Calculated properties

With r2SCAN+rVV10, we obtain for the etch step (*O)3Si(CH3) + Cl(g) → (*O)3Si(CH2•) + HCl(g) (Cl• taking H) on α-cristobalite SiO2(101) with 4.9 single silanols per nm² (1.63 nm² cell) (remark: not checked against measurements; the product is barely a minimum) an energy required to desorb the volatile reaction product of 0.34 eV.